DFT results

Q: What does HSE03 give for ordered Cd$_{0.2}$Hg$_{0.2}$Zn$_{0.6}$Se [Imm2] (+1% biaxial strain parallel to (001))?
A: The calculated bandgap energy is 1.28 eV.